rev-vdW-DF2 predicts that the reaction Ir(Me-amd)(CO)2* → Ir(CO)2* + Me-amd* on Ir(111) precovered with 11.2 Al per nm² (1.61 nm² cell, Me-amd: N,N'-dimethylacetamidinate) (remark: this method missed its lab check on clean surfaces' barriers; the surface itself rearranges; an adsorbed state may be short-lived; the search may have missed a lower arrangement of the layer) has an activation energy (Ea) relative to the adsorbed reactant state of 0.12 eV.